First-principles data

## amorphous HfO2 with 6.7 OH per nm², MoCl5 adsorbed on a full inhibitor layer of butylphosphonic acid (bound by BuPO3H2 + OH* → PC4H10O3* + H2O; 3.3 per nm²), less one molecule per cell,, 1.19 nm² cell
HSE06-D3(BJ)//r2SCAN+rVV10 results
remark: not checked against measurements; includes a rearrangement of the surface; one patch of a glass that a learned potential made
molecular adsorption energy (negative if bound): -1.53 eV

## W (110), bare, (cyclopentadienyl)tris(dimethylamido)hafnium adsorbed on a full inhibitor layer of bis(dimethylamino)dimethylsilane (bound by SiMe2(NMe2)2 → SiC4H12N* + C2H6N*; 1.3 per nm²), 1.48 nm² surface unit cell
rev-vdW-DF2//r2SCAN+rVV10 results
remark: not checked against measurements
molecular adsorption energy (negative if bound): -0.62 eV

## dried a-SiO2 with strained, exposed Si sites and 1.4 free OH/nm², Si3H8 adsorbed, 1.45 nm² surface unit cell
rev-vdW-DF2//r2SCAN+rVV10 results
remark: not checked against measurements; one patch of a glass that a learned potential made; the slab has a lower form
molecular adsorption energy (negative if bound): -0.52 eV

## Mo (110), bare, MoCl5 adsorbed, 1.12 nm² surface unit cell
r2SCAN+rVV10 results
remark: a lower, reacted state exists
molecular adsorption energy (negative if bound): -6.78 eV

## amorphous Al2O3 with 7.2 OH per nm², tetrakis(dimethylamido)molybdenum adsorbed, 1.11 nm² cell
optB88-vdW//r2SCAN+rVV10 results
remark: not checked against measurements; a lower, reacted state exists; a structure isn't fully relaxed; one patch of a glass that a learned potential made; the slab has a lower form
molecular adsorption energy (negative if bound): -1.55 eV

## Ru (0001), bare, tetrakis(dimethylamido)hafnium adsorbed on a full inhibitor layer of iodoethane (bound by EtI → C2H4* + I* + ½ H2; 2.5 per nm²), 1.57 nm² surface unit cell
r2SCAN+rVV10 results
remark: not checked against measurements
molecular adsorption energy (negative if bound): -1.01 eV

## Pt (111), bare, tetrakis(dimethylamido)hafnium adsorbed on a full inhibitor layer of (dimethylamino)trimethylsilane (bound by SiMe3(NMe2) → SiC5H14N* + ½ H2; 1.8 per nm²), 1.67 nm² surface unit cell
r2SCAN+rVV10 results
remark: not checked against measurements
molecular adsorption energy (negative if bound): -0.79 eV

## clean (100) surface of TiN, WF6 adsorbed on a full inhibitor layer of acetylacetone (enol) (bound by Hacac → C5H7O2* + ½ H2; 3.4 per nm²), 1.78 nm² surface unit cell
r2SCAN+rVV10 results
remark: not checked against measurements; its electronic state is in doubt; the adsorbed precursor is ionized, so this holds only at about one per cell
molecular adsorption energy (negative if bound): -1.30 eV